Calculations on a two-dimensional crystal of gallium aluminum telluride GaAlTe₂ with PBE yield a lattice constant a of 4.121 Å, a mean distance to the closest neighbouring atom of 2.602 Å, a separation of the outermost nuclei along the surface normal of 5.058 Å and an average distance between Ga and its 4 nearest neighbours of 2.653 Å. Calculations on a neutral Hf-site vacancy (8-fold site) in Hf₂SnSiO₈ (space group I-4m2) (simulation box of 24 atoms) with PBE0@PBE yield a computed HOMO-LUMO gap of 3.781 eV. With PBE, we obtain for a (11-20)-oriented surface of magnesium tin arsenide Mg₂Sn₂As₃ (space group R3m) (4.0 Å thick film) a work function Φ of 4.69 eV. Calculations on a (11-20)-oriented surface of Ga₂AlP₂As (space group P3m1) (3.9 Å thick film) with PBEsol yield a surface energy per unit area of 0.68 J m-2. With PBEsol, we obtain for the (010) surface of TaW3 (space group Cmmm) (6.8 Å film) a computed band-gap energy of 0.00 eV. Calculations on Pb₂Cd₂Se₃S (space group I4/mmm) with MACE-MPA-0 (machine-learned potential) yield an E_form of -0.49 eV/atom. Calculations on a slab cut parallel to the (110) plane of Pd-Au compound PdAu (≈10-Å-thick layer, film plane {100} in the underlying cubic frame, outermost Au exchanged for Pt) with PBEsol (remark: doubtful) yield a work function Φ of 5.55 eV. Calculations on the hafnium titanium niobium nitride HfTi₂NbN₄ (space group P3m1) with PBE yield a D(E) averaged from about 0.4 eV below to about 0.4 eV above EF of 0.397 states/eV per atom. With PBE+D3(BJ), we obtain for a two-dimensional crystal of indium gallium selenide InGaSe₂ (space group R3m) (2-layer slab) a mean distance to the closest neighbouring atom of 2.572 Å, a separation of the outermost nuclei along the surface normal of 13.29 Å and a mean interlayer d-spacing of 8.168 Å. Calculations on the Au-Ga-Al compound AuGaAl (space group R-3m) with PBE yield a D(E) averaged from about 0.4 eV below to about 0.4 eV above EF of 0.277 states/eV per atom. With PBE+D3(BJ), we obtain for a Ta-on-Mo substitution (site 3 of 4) in Mo₄S₅Se₃ (space group P3m1) (1 of 12 replaced) a lattice constant a of 3.211 Å, a unit-cell parameter c of 24.42 Å, a doped-site bond distance d_avg, averaged over the 6 nearest neighbours of 2.442 Å and a ΔV_atom/V_atom of 0.189 %. With PBEsol, we obtain for an As-on-Ge substitution (next to 3 Co and 6 Ti) in Ti₃Co₃Ge₂Si (space group P-6) (16.7% As doping) a lattice constant a of 6.034 Å, a unit-cell parameter c of 3.718 Å, a doped-site bond distance d_avg, averaged over the 9 nearest neighbours of 2.514 Å and a ΔV_atom/V_atom of -0.171 %. With HSE06, we obtain for the (010) surface of HfZrO4 (space group Pc) (15.7 Å film) a computed band-gap energy of 5.31 eV. With PW91, we obtain for a (110)-oriented surface of zinc-blende SiGe (space group F-43m) (3.9-Å-thick slab passivated with hydrogen) a valence band maximum below the vacuum level of 5.08 eV. Calculations on a (001)-oriented surface of MnP-type NiSi (space group Pnma) (5.6 Å thick film) with r2SCAN yield a D(E) averaged from about 0.2 eV below to about 0.2 eV above EF of 0.561 states/eV per atom. With r²SCAN+D3(BJ), we obtain for neutral antisite Se on the W sublattice in TaWSSe₃ (space group P3m1) (simulation box of 24 atoms) (remark: doubtful: the cells may differ in a second way, such as a distortion that only some of them made, so their differences needn't come from the stated change) a D(E) averaged from about 0.4 eV below to about 0.4 eV above EF of 0.435 states/eV per atom. With PBE+D3(BJ), we obtain for a Pb-on-Al substitution (site 3 of 3) in indium aluminum oxide InAl₃O₆ (space group R3) (1 of 12 replaced) a total magnetization of the cell of 0.926 Bohr magnetons and a largest local spin magnetic moment μ_spin of 0.435 Bohr magnetons. Calculations on a (100)-oriented surface of Ni-Zn-Al compound NiZnAl₄ (space group I422) (12.1 Å thick film) with MACE-MPA-0 (machine-learned potential) yield a surface energy per unit area of 0.99 J m-2. Calculations on In₂PAs (space group P3m1) with PBE yield a mean atomic volume of 28.0 A^3/atom. With r2SCAN, we obtain for the sodium lead oxide Na₆PbO₅ (space group I4mm) a computed band-gap energy of 1.54 eV. With PBE0, we obtain for a N-on-O substitution (next to 1 Ti and 1 Zr) in barium zirconium titanium oxide Ba₂ZrTiO₆ (space group P4mm) (16.7% N doping) a computed HOMO-LUMO gap of 1.917 eV, a total magnetization of the cell of 1 Bohr magnetons and a largest local spin magnetic moment μ_spin of 0.640 Bohr magnetons. With PBE, we obtain for In₃AlNP₃ (space group Amm2) a mean atomic volume of 22.2 A^3/atom. With PBE, we obtain for GeO₂ (space group P6₄22) a crystallographic density Dx of 3.441 g/cm3, a mean distance to the closest neighbouring atom of 1.750 Å, a lattice constant a of 5.426 Å, a unit-cell parameter c of 5.941 Å and an average distance between Ge and its 4 nearest neighbours of 1.750 Å. Experiment gives GeO2 (rutile structure, P42/mnm) a density of 6.279 g/cm³ (298 K). With PBE, we obtain for the (110) surface of diamond cubic Si (space group Fd-3m) (3.9 Å film, hydrogen-capped) an electron affinity (EA) of 3.00 eV.